Computed values

compound	system	theory	remark	result
MoO(N(CH₃)₂)* decomposition to MoO* and N(CH₃)₂* over Mo(110)	-	harmonic transition-state theory on RPBE//rev-vdW-DF2	no saddle, as the path falls straight to the products	log₁₀ of the forward rate constant k_f (s⁻¹) at 200 °C 5.8; log₁₀ of the forward rate constant k_f (s⁻¹) at 300 °C 7.0; log₁₀ of the forward rate constant k_f (s⁻¹) at 400 °C 7.8; 300 °C reverse rate constant per site at unit coverages, log10(k/s⁻¹) 10.3
*SiClN(C(CH₃)(NCH₃))(CH₃) dissociation to *SiN(C(CH₃)(NCH₃))(CH₃) + *Cl on the Si termination of RhSi(011) (MnP-type cell with b < a < c)	-	harmonic transition-state theory on RPBE//rev-vdW-DF2	the saddle has no imaginary mode on a rigid slab	log₁₀ of the forward rate constant k_f (s⁻¹) at 200 °C 9.9; log₁₀ of the forward rate constant k_f (s⁻¹) at 300 °C 10.4; log₁₀ of the forward rate constant k_f (s⁻¹) at 400 °C 10.7; 300 °C reverse rate constant per site at unit coverages, log10(k/s⁻¹) 6.4
reaction TiCpCl3* → TiCpCl2* + Cl* on Si-terminated C54-TiSi2(111)	-	harmonic transition-state theory on rev-vdW-DF2	this method missed its lab check on barriers	log₁₀ of the forward rate constant k_f (s⁻¹) at 200 °C 7.8; log₁₀ of the forward rate constant k_f (s⁻¹) at 300 °C 8.5; log₁₀ of the forward rate constant k_f (s⁻¹) at 400 °C 9.0; 300 °C reverse rate constant per site at unit coverages, log10(k/s⁻¹) 6.2; common logarithm of the reaction probability per molecule striking the surface from the gas at 300 °C -3.8
H-transfer step from adsorbed CFCOH to the Ru(0001) surface, CFCOH* → CFCO* + H*	-	harmonic transition-state theory on rev-vdW-DF2	this method missed its lab check on barriers	log₁₀ of the forward rate constant k_f (s⁻¹) at 200 °C 3.7; log₁₀ of the forward rate constant k_f (s⁻¹) at 300 °C 5.4; log₁₀ of the forward rate constant k_f (s⁻¹) at 400 °C 6.6; 300 °C reverse rate constant per site at unit coverages, log10(k/s⁻¹) 1.8; common logarithm of the reaction probability per molecule striking the surface from the gas at 300 °C 0.0
cyclo[CH₂CHCHCHCHCH]* decomposition to C₆H₆* and adsorbed atomic hydrogen on the (211) surface of iridium	-	harmonic transition-state theory on r2SCAN+rVV10//rev-vdW-DF2	the same calculation in rev-vdW-DF2 missed its lab check on barriers	log₁₀ of the forward rate constant k_f (s⁻¹) at 200 °C 7.8; log₁₀ of the forward rate constant k_f (s⁻¹) at 300 °C 8.9; log₁₀ of the forward rate constant k_f (s⁻¹) at 400 °C 9.7; 300 °C reverse rate constant per site at unit coverages, log10(k/s⁻¹) 2.4
scission of surface-bound CHCHO into surface-bound HCO and CH on W(110)	-	harmonic transition-state theory on rev-vdW-DF2	this method missed its lab check on barriers	log₁₀ of the forward rate constant k_f (s⁻¹) at 200 °C 6.7; log₁₀ of the forward rate constant k_f (s⁻¹) at 300 °C 7.8; log₁₀ of the forward rate constant k_f (s⁻¹) at 400 °C 8.6; 300 °C reverse rate constant per site at unit coverages, log10(k/s⁻¹) -0.4
SiH₂OH_ads → SiHOH_ads + H_ads on silicon-terminated tetragonal MoSi₂(112)	-	harmonic transition-state theory on r2SCAN+rVV10//rev-vdW-DF2	the same calculation in rev-vdW-DF2 missed its lab check on barriers; the barrier may be too low, as DFT didn't follow the whole path	log₁₀ of the forward rate constant k_f (s⁻¹) at 200 °C 5.5; log₁₀ of the forward rate constant k_f (s⁻¹) at 300 °C 6.8; log₁₀ of the forward rate constant k_f (s⁻¹) at 400 °C 7.8; 300 °C reverse rate constant per site at unit coverages, log10(k/s⁻¹) 3.8
the reaction Hhfac* → hfac* + H* on Al-terminated θ-CuAl2(001)	Hhfac: hexafluoroacetylacetone (enol), hfac: hexafluoroacetylacetonate	harmonic transition-state theory on RPBE//rev-vdW-DF2	-	log₁₀ of the forward rate constant k_f (s⁻¹) at 200 °C 7.5; log₁₀ of the forward rate constant k_f (s⁻¹) at 300 °C 8.5; log₁₀ of the forward rate constant k_f (s⁻¹) at 400 °C 9.3; common logarithm of the reaction probability per molecule striking the surface from the gas at 300 °C 0.0